{"formula": "Li1 Na1 Nb2 O6", "sg": "R3, #146", "case": "neutral sodium interstitial, relative to the pure elements, supercell of 40 atoms", "xc": "PBE", "defect formation energy [eV]": 0.91}
{"formula": "As3 Ga5 P2", "sg": "Cm, #8", "case": "neutral arsenic-on-phosphorus antisite defect, relative to the pure elements, supercell of 30 atoms", "xc": "MACE-MPA-0 (machine-learned potential)", "defect formation energy [eV]": 0.14}